[RPBE] W at the bcc Mo Σ5 (310)[001] symmetric tilt GB, Γ = 1/0.78 atoms/nm² (remark: the same calculation in r2SCAN missed its lab check): solute binding energy at the most stable site relative to a substitutional site in bulk Mo, negative if bound = 0.02 eV
[DFT-HSE06] near-interfacial H_i defect in an a-Al2O3/a-InGaZn4O7 stack, z = 3.9 Å into a-Al2O3 (z = 0 at interface 1), nearest bonded atoms 1 O at q = +1 and 2 Al at q = -1 (remark: one site in one model): total spin moment in charge state +1 = 0.00 μB, H–O bond length, the shortest bond of the H atom, in charge state +1 = 0.969 Å, IAO partial charge on H (charge state +1) = 0.40 e